Computed values

fcc Ti, neutral single vacancy, calculated in a cell of 36 atoms; DFT-PBEsol; mean outward shift of the defect site's first shell of neighbours: 0.019 Å; largest shift of a host atom: 0.045 Å
L12 Ag3Au [Pm-3m], neutral Ag vacancy, 32-atom cell; DFT-PBE; mean outward shift of the defect site's first shell of neighbours: -0.038 Å; largest shift of a host atom: 0.051 Å
NbW2CN2 [P-6m2], neutral W-on-Nb antisite, 24-atom cell; DFT-PBEsol; mean outward shift of the defect site's first shell of neighbours: -0.024 Å; largest shift of a host atom: 0.025 Å
AgCuAs₂S₂ [Pmn2₁], neutral copper on the sulfur site (next to 3 Ag and 1 As), calculated in a cell of 24 atoms; DFT-PBE; mean outward shift of the defect site's first shell of neighbours: -0.104 Å; largest shift of a host atom: 0.595 Å
Y₃ScIn₄Al₄N₁₂ [P3m1], neutral indium monovacancy (site 1 of 2), calculated in a cell of 24 atoms; DFT-PBEsol; mean outward shift of the defect site's first shell of neighbours: 0.106 Å; largest shift of a host atom: 0.224 Å
defect chalcopyrite CdGa2Se4 [I-4], neutral Se vacancy, 35-atom cell; DFT-r2SCAN; mean outward shift of the defect site's first shell of neighbours: -0.157 Å; largest shift of a host atom: 0.644 Å
Hf₃Ge₂ [P4/mbm], neutral hafnium monovacancy (6-fold site), calculated in a cell of 30 atoms; DFT-PBEsol; mean outward shift of the defect site's first shell of neighbours: -0.073 Å; largest shift of a host atom: 0.153 Å
Sn2GeSi3N8 [C2], neutral Ge-on-Sn antisite, 28-atom cell; DFT-PBE; mean outward shift of the defect site's first shell of neighbours: -0.154 Å; largest shift of a host atom: 0.165 Å